Calculations on NaLi5Sn4 [R3m] (r2SCAN-optimized geometry) with r2SCAN meta-GGA yield a (ρ₀λ)_a, constant mean free path of 35.5 ×10⁻¹⁶ Ω m², a resistivity–mean free path product for transport along c, constant-λ approximation of 37.7 ×10⁻¹⁶ Ω m² and a ratio λ/⟨σ⟩ of mean free path to direction-averaged conductivity (constant λ) of 36.2 ×10⁻¹⁶ Ω m². Calculations on a Si vacancy with added 2 H near the interface of Si3N4 on Si(001) (depth in Si = 3.8 Å, relative to interface 1) with r2SCAN meta-GGA (remark: one site in one model; includes a wider rearrangement of the stack; not checked against measurements) yield a total detachment energy of 2 H to free atoms at unchanged charge state +2 of 5.90 eV. With r²SCAN-D4//ωB97X-D3(BJ), we obtain for gaseous C6HF5 (name: pentafluorobenzene) (remark: not checked against measurements) a vertical electron detachment energy of the anion of 1.44 eV. With r²SCAN-D4/SMD//B3LYP-D4, we obtain for the aqueous oxidation of the Si-H bond of Si(OH)-H on an edge of a ten-atom cage cut from silicon and capped with H, as on a (100) face (a cluster model of silicon) by H2O2 (3 additional explicit water molecules, 1 M etchant, stepwise oxidation, alternative to the lowest pathway found) (remark: this method missed its lab check) a ΔG‡ at 25 °C (maximum rise in G from the reactants or any prior minimum) of 100.5 kJ mol⁻¹. With PBE0-D3(BJ)//ωB97X-D3(BJ), we obtain for the gas-phase dissociative ionization e⁻ + GeCl3(StBu) → GeCl2(StBu) + Cl⁺ + 2 e⁻ (remark: not checked against measurements) a thermodynamic energy threshold E_thr at 0 K of 16.68 eV. Calculations on the gas-phase ion-pair formation e⁻ + TeCl(NEtMe) → Te(NEtMe)⁺ + Cl⁻ + e⁻ with B2GP-PLYP-D3(BJ)//ωB97X-D3(BJ) (remark: not checked against measurements; a ground state's spin is unsure) yield a thermodynamic energy threshold E_thr at 0 K of 6.47 eV. Calculations on the Au_Si-F_i complex in silicon (Si) (overall spin moment 2 μB when the defect charge is 0, 1 μB when it is -1) with DD-r²SCAN (remark: it has rearranged away from the named sites; the spin is unsure) yield a ΔQ (0/-1) of 7.63 amu^½ Å and a largest atom displacement on changing charge state, 0/-1 of 0.85 Å. With HSE06 hybrid DFT, we obtain for the noncentrosymmetric orthorhombic Pca2₁ polymorph of Hf0.75Zr0.25O2 (σ = 0, single SQS configuration, Hf24Zr8O64) (remark: not checked against measurements) an orientationally averaged ε_∞ of 4.49. Calculations on antipolar orthorhombic (Pbca) Hf0.5Zr0.5O2 with Al on 6.25% of the cation sites and compensating vacancies on 1.56% of the O sites (clamped to the polar phase's (001) plane at +2% biaxial strain, in its own lowest orientation, one quasi-random Hf15Zr15Al2O63 cell) with r²SCAN+rVV10 (remark: not checked against measurements) yield a total energy relative to the ferroelectric orthorhombic (Pca2_1) film of -1.7 meV per formula unit. Calculations on the reaction O-H* + MoO2Cl2 → O-MoO2Cl* + HCl at a full inhibitor layer of (dimethylamino)trimethylsilane (bound by SiMe3(NMe2) + H* → SiC3H9* + C2H7N; 2.8 per nm²) on amorphous SiO2 surface bearing 4.1 OH groups per nm² (1.45 nm² supercell, gas pressure 10 Pa) with transition-state theory on optB88-vdW//r²SCAN+rVV10 (remark: not checked against measurements; one patch of a glass that a learned potential made; the slab has a lower form; with estimated vibrations) yield an Arrhenius activation energy at 400 °C, relative to the adsorbed state of 1.15 eV, a log10 of the surface reaction rate constant relative to the adsorbed state, k in s⁻¹, T = 400 °C of 2.8, a log10 k_r (reverse reaction, k_r in s⁻¹) at 400 °C of 7.9 and a log10 γ (γ = reaction probability per collision) at 400 °C of -10.5. Calculations on [Mn(H2O)6]²⁺ + NH3 = [Mn(NH3)(H2O)6]²⁺ (aqueous) with PBE0-D3(BJ)/SMD//B3LYP-D4 with no outer waters (remark: the same calculation in ωB97M-V/SMD missed its lab check; the method's mean absolute error on like measurements is 8.8 log units) yield a binding constant expressed as log10 K at 25 °C of 0.0. With r²SCAN-D4//ωB97X-D3(BJ), we obtain for gaseous C2H5Cl (name: chloroethane) an adiabatic ionisation potential (AIP) of 10.59 eV.